crystal; space group; system; theory; calculated bandgap energy [eV]
rhombohedral ordered MoTe₀.₅S₀.₅Se; R3m, rhombohedral; 1/1 superlattice; HSEsol; 0.8